MACE-MPA-0 (machine-learned potential) predicts that orthorhombic Ca2SrBaO4 (Cmmm, #65) has a Hill shear modulus of 55.33 GPa, an isotropic Young's modulus in the Voigt–Reuss–Hill (VRH) scheme of 136.8 GPa, a largest normal-mode wavenumber at the simulation cell's Brillouin-zone center of 462.7 cm^-1, a Poisson's ratio (Voigt–Reuss–Hill average) of 0.236, a speed of sound (longitudinal, polycrystalline) of 5.989 km/s and a vt (polycrystal) of 3.521 km/s.